First-principles data

zirconium tungstate (ZrW2O8) (Pmn21), V_W⁰ (site 2 of 2), 44-atom cell by HSE06 → mean outward shift of the defect site's first shell of neighbours -0.686 Å, largest shift of a host atom 1.188 Å
Cd3Zn2Se4Te (Cm), Se_Cd⁰ (site 2 of 3), 30-atom cell, from the pure elements by HSE06 (remark: doubtful: it includes the strain energy of another functional's geometry) → formation energy 3.1 eV
Sc7NiBr12 (R-3), V_Sc⁰ (next to 6 Br), 40-atom cell, from the pure elements by r2SCAN → formation energy 1.2 eV
(11-20) Sc4Ru2ZnGa surface (R-3m), 4.6 Å film by HSE06 → density of states within about 0.2 eV of the Fermi level 0.711 states/eV per atom
Pt4PdS8 (R-3m), Pd_i⁰, 26-atom cell, from the pure elements by LDA (remark: doubtful: it includes the strain energy of another functional's geometry) → formation energy -0.2 eV
WMo3S3Se5 (Pm), Te_Se (site 4 of 5), 1 in 10 by DD-r²SCANH → computed widest gap near the Fermi level 1.222 eV, computed gap between filled and empty levels 1.222 eV
InSbSeTe2 (R-3m) by SevenNet-l3i5+D3(BJ) (machine-learned potential) → volume 29 Å³ per atom
ScAlN2 (P4mm) by PBE0 → computed widest gap near the Fermi level 2.078 eV, computed gap between filled and empty levels 2.078 eV
MgAl2GeO6 (C2/c), Ag_Mg, 1 in 4 by TM → net spin moment of the cell 1 μB, largest spin moment on one atom 0.435 μB
TiSnPtS6 (Cm), Ti_i⁰, 27-atom cell, from the pure elements by rVV10 → formation energy -1.9 eV
(110) VCrIrSi surface (F-43m), 8.2 Å film by v2-sregTM (remark: doubtful) → density of states within about 0.2 eV of the Fermi level 0.667 states/eV per atom, spin polarisation near the Fermi level -42.80 %, largest spin moment on one atom 2.460 μB
Y3ScC2Se2 (P3m1) by PET-MAD-S 1.6 (machine-learned potential) → volume 19 Å³ per atom
SrRu4Sb12 (Im-3), Ga_Sb, 1 in 24 by r2SCAN → lattice constant a 9.373 Å, change in volume per atom 0.545 %
CsCl-type PdIn, Y_Pd, 1 in 16 by r2SCAN → density of states within about 0.4 eV of the Fermi level 0.396 states/eV per atom
Ca3Cu2Zn2Sb4 (P-3m1) by r2SCAN (remark: doubtful: the average over energy may be far from the value at the Fermi level itself, and can even change the other way) → density of states within about 0.4 eV of the Fermi level 0.067 states/eV per atom
Be2GeSiAsP3 (P1) by vdW-DF-cx (remark: doubtful: it includes the strain energy of another functional's geometry) → energy of mixing from Be2GeSiP4 and Be2GeSiAs4 in the I-4 structure 4.046 meV/atom